Calculated properties

Calculations on LiSi2P3 (Cmc21) with DFT-HSE06 yield a calculated band gap E_g of 2.18 eV. Calculations on yttrium(III) sulfide (Y2S3) (No. 115) (temperature: 300) with DFT-r2SCAN yield a maximum directional lattice thermal conductivity at room temperature from the Boltzmann transport equation with r2SCAN of 8.20 W/m-K, an isotopically pure average lattice thermal conductivity at room temperature (r2SCAN, BTE) of 7.46 W/m-K, a r2SCAN BTE 4ph share of heat-carrying phonon scattering at room temperature of 4.0 %, a phonon mean free path at which the normalized cumulative κ_L reaches 0.5 (BTE with r2SCAN, T = 300 K) of 21.5 nm, an a-axis lattice thermal conductivity at room temperature (r2SCAN, phonon BTE) of 8.20 W/m-K and a lattice thermal conductivity along the b axis at room temperature (BTE, r2SCAN) of 8.20 W/m-K.